Calculated properties

## clean (111) surface of iridium, surface Ir atom (bonded to 9 Ir, and to 2 C of the adsorbate; 0.2 Å above the adsorbate-free surface's top heavy atom) beside intact adsorbed CoCp2, adsorption density 0.98 nm⁻²
RPBE ΔSCF on r2SCAN+rVV10 geometries results
remark: its lab check passed, but had no case like this; partly dissociated, with a bond stretched by over 18%; may be in another magnetic state
core-level Ir 4f7/2 binding energy (from the Fermi level, calibrated to one measured line): 60.67 eV
core-level Ir 4f7/2 binding-energy shift (relative to the substrate's own line): -0.14 eV

## SiH<sub>2</sub>I<sub>2</sub>/C54-TiSi<sub>2</sub>(111) (Si termination, F precoverage 15.4 nm⁻²), A = 1.36 nm²
rev-vdW-DF2 results
remark: the surface itself rearranges; the layer rearranges into a lower form than its reference; the layer has a lower arrangement that the search missed; may include a further rebuilding of the surface
longest I-Si bond length within the adsorbate: 2.46 Å
Si-H bond length within the adsorbate: 1.49 Å

## atomic H adsorbed on Ru(0001) precovered with 1.9 (MeCp) per nm², A = 1.59 nm²
r2SCAN+rVV10//rev-vdW-DF2 results
remark: the same calculation in rev-vdW-DF2 missed its lab check on clean surfaces; the clean surface's cell may differ in width
change in adsorption energy from the clean surface (positive if weaker): -0.04 eV

## a free-standing (101) film of 8 cation layers cut from polar orthorhombic (Pca21) ZrO2, polar axis c, with 1 × (NH2⁻ added on the positive face and H⁺ added on the negative face) per 37 Å² cell
r2SCAN on r2SCAN+rVV10 geometries results
remark: not checked against measurements; the bare film is only metastable
energy change from the bare film (per pair of charges put on the faces, taking up NH3, negative if favorable): -2.503 eV

## α-Al<sub>2</sub>O<sub>3</sub>, oxygen vacancy neighboring aluminum-site lanthanum, N↑ − N↓ equivalent to 0 μB at q = 0 and 1 μB at q = -1
DFT-r2SCAN results
remark: such energies were too low in their lab check
vertical photoionization energy (electron release from charge -1): 2.28 eV
vertical emission energy if radiative (hole capture at charge -1): 4.87 eV

## the reaction SiH2I2* → SiH2I* + I* on Si-terminated IrSi(011) (axes b < a < c) precovered with 2.5 CH2CHCH2 per nm², 1.57 nm² cell
harmonic transition-state theory on r2SCAN+rVV10//rev-vdW-DF2 results
remark: the same calculation in rev-vdW-DF2 missed its lab check on clean surfaces' barriers; the saddle is mainly another motion than the bond's breaking
log10 of the backward rate constant in s⁻¹ (300 °C, per site at unit coverages): -14.7

## EtOH adsorbed on InP(100)-(2×2), ending in P dimers with one H each, molecular adsorption, coverage 0.72 nm⁻²
r2SCAN+rVV10 results
remark: not checked against measurements
adsorption energy (negative if bound): -0.58 eV

## interstitial F at the coincidence interface of Si-terminated CoSi2(111) with Ti(0001), most stable interstitial site, one solute atom per 0.86 nm², matched at 7:12 surface cells, rotated by 10.9°, Ti strained by -2.2% and -2.2%
DFT-r2SCAN results
remark: not checked against measurements; an idealized interface, with no sites tried inside the Ti; the partner has distorted; it has slipped into the other material's first layer; the host has moments that may be an artifact; the interface was relaxed in a higher electronic state
segregation energy from its most stable form, which pushes one Co off its site into an interstice, in bulk CoSi2 (negative if bound): -3.35 eV

## Si0.5Ge0.5(100)-(2×1), with one H on each dimer atom, etch step (*Ge)2(*SiH)Ge(OH) + H2O(g) + H2O(g) → (*Ge)(*SiH)Ge(OH)2 + *GeH + H2O(g) (H2O breaking the Ge-Ge back bond, with a second H2O as the proton's relay), 1.22 nm² cell
HSE06-D3(BJ)//r2SCAN+rVV10 with a ωB97M-V cluster correction results
remark: not checked against measurements; one random arrangement of the alloy
co-adsorption energy of both molecules before reaction (negative if bound): -0.93 eV
reaction energy (from the separated reactants to the separated products): 0.38 eV
reaction energy (from the separated reactants to the adsorbed products, before desorption): -0.09 eV
desorption energy of the gaseous product: 0.47 eV

## [Cr(CH<sub>3</sub>N<sub>5</sub>)(OH)(H<sub>2</sub>O)<sub>4</sub>]2+ = [Cr(CH<sub>3</sub>N<sub>5</sub>)(OH)<sub>2</sub>(H<sub>2</sub>O)<sub>3</sub>]+ + H+ (aqueous), ligand, in any protonation state: 5-aminotetrazolate
r2SCAN-D4/SMD//B3LYP-D4 with no outer waters and a literature proton hydration energy results
remark: the same calculation in ωB97M-V/SMD missed its lab check; the method's mean absolute error on like measurements is 4.0 log units
pKa at 25 °C: 1.3

## gaseous SnCl3(NiPr2), name: trichloro(diisopropylamido)tin
binary-encounter-Bethe (BEB) theory on G0W0 levels//ωB97X-D3(BJ) results
remark: not checked against measurements
total electron-impact ionization cross section at 10 eV: 0.159 Å²
total electron-impact ionization cross section at 12 eV: 0.583 Å²
total electron-impact ionization cross section at 15 eV: 4.06 Å²
total electron-impact ionization cross section at 20 eV: 11.9 Å²
total electron-impact ionization cross section at 30 eV: 22.8 Å²
total electron-impact ionization cross section at 50 eV: 31.5 Å²

## RhAl (Pm-3m), Ta migration by the vacancy mechanism, on Al's site, paired with a vacancy of Al, rich limits set by the pure elements or spontaneous vacancies, ignoring other compounds
PBEsol on r2SCAN geometries results
remark: the same calculation in r2SCAN missed its lab check; may not be converged with the cell's size; diffusion in real samples may be far faster
activation energy of diffusion with equilibrium vacancies (Rh-rich): 3.20 eV
activation energy of diffusion with equilibrium vacancies (Al-rich): 5.14 eV

## α-cristobalite SiO<sub>2</sub>(101) with 4.9 Q³ silanols/nm², C atom (in C8H19HfN2O2; bonded to 2 O and C) of the adsorbed product of the step O-Hf(NEtMe)3* + AcOH → O-Hf(NEtMe)2(OAc)* + HNEtMe (earlier: Hf(NEtMe)4 binds at O-H and loses NEtMe as HNEtMe), adsorption density 0.61 nm⁻²
PBEsol ΔSCF on r2SCAN+rVV10 geometries results
remark: its lab check passed, but had no case like this; the product may have lower forms; less sure, as electrons probably drifted into a level that the hole pulls down
core-level C 1s binding energy (from the vacuum level of the adsorbate-free surface, calibrated to one measured line): 293.78 eV

## conversion of adsorbed NH<sub>3</sub> and adsorbed fluorine into adsorbed NH<sub>2</sub> and adsorbed HF on Co/Si-terminated CoSi<sub>2</sub>(110)
rev-vdW-DF2 results
N-H distance in the transition state (breaking bond): 1.91 Å
H-F distance in the transition state (forming bond): 0.96 Å
magnitude of the transition state's imaginary frequency (rigid slab): 243 cm-1
net Bader charge on the adsorbate in the transition state: -0.74 e
zero-point correction to the forward barrier: -0.10 eV

## O interstitial near the o-Hf<sub>0.5</sub>Zr<sub>0.5</sub>O<sub>2</sub>(100)/a-Al<sub>2</sub>O<sub>3</sub> interface, 0.6 Å into the orthorhombic Hf0.5Zr0.5O2 from interface 1, bonded to 1 Hf + 1 O + 1 Zr at charge 0, bonded to 2 Al + 1 Hf + 1 Zr at charge -2
DFT-r2SCAN results
remark: one site in one model; shallow levels aren't counted; the defect moves or rebonds away from this site; its depth differs with its charge
stable charge with the Fermi level at the VBM of orthorhombic Hf0.5Zr0.5O2: 0.00 e
stable charge with the Fermi level at the CBM of orthorhombic Hf0.5Zr0.5O2: -2 e

## amorphous In-Ga-Zn-O (In:Ga:Zn = 3:1:2), metal with a share of the trapped electrons at interstitial H (charge -1; with two electrons trapped on metals)
LAK on r2SCAN geometries results
remark: such values missed their lab check, which had only other elements; a learned potential made the glass; most sites may ionize in a larger cell; some sites aren't minima in HSE06; most sites include a lasting rearrangement of the glass; most sites are probably less stable than at charge +1
size of the quadrupole coupling C_Q of ¹¹⁵In (mean over the 8 sites where it's bonded to 5 O): 204 MHz

## bixbyite In<sub>2</sub>O<sub>3</sub>, indium-site rhodium, charge +1, spin 1/2, on the In site with 6 O at a mean 2.18 Å, about Ci symmetry, nucleus: In with 6 O at 2.13 to 2.24 Å, 3.34 Å from the atom with the most spin, mean of 2 alike
PBEsol on HSE06 geometries results
quadrupole coupling eQVzz/h of ¹¹⁵In: 131 MHz
net spin on the atom (in its Voronoi cell): -0.001 electrons

## gaseous AsF5, name: arsenic pentafluoride
G0W0@ωB97X-D3(BJ)//ωB97X-D3(BJ) results
remark: not checked against measurements
binding energy of occupied level 7 (counted from the highest, with levels of like energy grouped): 23.8 eV
binding energy of occupied level 8 (counted from the highest, with levels of like energy grouped): 37.1 eV
binding energy of occupied level 9 (counted from the highest, with levels of like energy grouped): 38.5 eV
binding energy of occupied level 10 (counted from the highest, with levels of like energy grouped): 38.9 eV
binding energy of occupied level 11 (counted from the highest, with levels of like energy grouped): 40.2 eV

## monoclinic HfO2 (P21/c), W on Hf's site next to a vacancy of Hf, net spin 1 μB at charge -1 and 0 μB at charge -2
DFT-r2SCAN results
remark: one charge is never the lowest (negative U); such energies were too low in their lab check
vertical emission energy if radiative (electron capture at charge -1): 2.43 eV

## hexagonal NbSi<sub>2</sub> (P6<sub>2</sub>22, no. 180), vacancy-mediated gold diffusion, occupying the Si lattice site, associated with a missing Si atom
PBEsol on r2SCAN geometries results
remark: not checked against measurements
solute-vacancy binding energy (positive if they attract): 0.17 eV

## second intermediate in the aqueous cleavage of the Si-O bond of Si(OH)3-OPO(OH)2 (a cluster model of phosphosilicate glass) by H2F3⁻, 3 further explicit waters, etchant at 1 mol/L, associative path; at this point: adduct
ωB97M-V/SMD//B3LYP-D4 results
Si-O Wiberg bond order (bond to the leaving group): 0.47
intrinsic atomic orbital charge on the central Si: 1.92 e
intrinsic atomic orbital charge on the leaving O: -0.99 e
Si-F Wiberg bond order (new bond): 0.50

## cubic O<sub>3</sub>Y<sub>2</sub>, yttrium-site zinc, charge +2, spin 3/2, on the Y site with 6 O at a mean 2.28 Å, about C3 symmetry, nucleus: Y with 6 O at 2.20 to 2.39 Å, 2.39 Å from the atom with the most spin, mean of 3 alike
DD-PBE0 on HSE06 geometries results
remark: a lower, rearranged state exists; the ground state is unsure; the isotropic part lacks core polarization
isotropic ⁸⁹Y hyperfine coupling a: 2.19 MHz
axial ⁸⁹Y hyperfine coupling b (A∥ = a + 2b): -0.38 MHz

## glassy WO<sub>3</sub>, reaction W-O + HF → W-F + H-O of one molecule with one W-O bond, single typical site: bond length 1.93 Å, W under attack with 6 O neighbors, departing O with 2 W neighbors and a bond angle of 109°
rev-vdW-DF2 on r2SCAN+rVV10 geometries results
remark: the same calculation in r2SCAN+rVV10 missed its lab check on reaction energies; a learned potential made the glass; its cells are open ones, with large voids; the search is unsure in glasses with a metal; the attacked bond doesn't fully break
reaction energy (from the free gas and the empty glass, negative if favourable): -0.21 eV

## product complex (PC) for Nb(CH<sub>3</sub>O)<sub>5</sub> + HCl → Nb(CH<sub>3</sub>O)<sub>4</sub>Cl + CH<sub>3</sub>OH (protolysis, gas phase), multiplicity: singlet
ωB97X-D3(BJ) results
entropy at 298 K and 1 bar relative to the separated reactants: -150.0 J/(mol K)
total Hirshfeld charge on the first reactant's atoms: 0.16 e